Computed values

formula & symmetry & case & theory & result \\
\hline
AlIrO4 & I4_1md, #109 & at p = 10 GPa & vdW-DF-cx & density of states within about 0.4 eV of the Fermi level 0.300 states/eV per atom \\
CdMg6Ni8Zn & Cmmm, #65 & - & GGA-PBEsol & density of states within about 0.4 eV of the Fermi level 0.420 states/eV per atom \\
VNiSi & Pnma & +1.5% shear strain between [001] and [100] & GGA-PBEsol & density of states within about 0.4 eV of the Fermi level 0.797 states/eV per atom; energy relative to the unstrained cell 0.850 meV/atom; shear stress 1.534 GPa \\
Al7Pd2Y3 & R-3m, #166 & +2% uniaxial deformation along [0001] & r²SCAN & density of states within about 0.4 eV of the Fermi level 0.439 states/eV per atom; energy relative to the unstrained cell 3.884 meV/atom; uniaxial stress, positive in tension 3.371 GPa \\
Ge2NiPt & Pm, #6 & - & GGA-PBEsol & density of states within about 0.4 eV of the Fermi level 0.313 states/eV per atom \\
CoCr6Nb2NiTi2 & P2/m, #10 & - & SCAN+rVV10 & density of states within about 0.4 eV of the Fermi level 1.196 states/eV per atom \\
GeMoTi & Pnma, #62 & - & LAK & density of states within about 0.4 eV of the Fermi level 0.468 states/eV per atom \\
paramontroseite O2V & - & (010) biaxial strain, ε∥ = -2.4%, ε⊥ = 0 & SOGGA11 & density of states within about 0.4 eV of the Fermi level 0.570 states/eV per atom; spin polarisation near the Fermi level 74.25 %; largest spin moment on one atom 0.975 μB \\
Co8Pt3 & C2/m, #12 & - & BEEF-vdW & density of states within about 0.4 eV of the Fermi level 1.077 states/eV per atom; spin polarisation near the Fermi level -64.39 %; largest spin moment on one atom 1.740 μB \\
CuPd9Sn2 & P4/mmm, #123 & +1% uniaxial deformation along [110] & r²SCAN & density of states within about 0.4 eV of the Fermi level 0.741 states/eV per atom; energy relative to the unstrained cell 0.400 meV/atom; uniaxial stress, positive in tension 0.945 GPa \\
Mn2Pd3Pt3 & P1, #1 & using the Mn2Pt3Ni3 cell parameters & r²SCAN & density of states within about 0.4 eV of the Fermi level 0.667 states/eV per atom; largest spin moment on one atom 3.630 μB \\
Al2CrIn & I4/mmm, #139 & - & GGA-PBEsol & density of states within about 0.4 eV of the Fermi level 0.390 states/eV per atom; largest spin moment on one atom 2.213 μB \\